Simulation summary

Ti-Rh-Ag compound Ti4RhAg (#123), (001) slab | r²SCAN (remark: on the Ti side of (001), next to Ti) | energy of dissociatively adsorbed H2O with adjacent fragments, using the r²SCAN functional -2.95 eV
TiPd5Si (P4/mmm), (112) surface | r²SCAN (remark: on (112), O next to Ti, H to Pd) | energy of dissociatively adsorbed H2O with adjacent fragments, using the r²SCAN functional -1.88 eV
Mn-Ga compound Mn5Ga (#65), (010) slab | r²SCAN (remark: on the Mn side of (010), next to Mn) | energy of dissociatively adsorbed H2O with adjacent fragments, using the r²SCAN functional -2.02 eV
CoPd7 (I4/mmm), (114) surface | r²SCAN (remark: on (114), O next to Co and Pd, H to Pd) | energy of dissociatively adsorbed H2O with adjacent fragments, using the r²SCAN functional -0.45 eV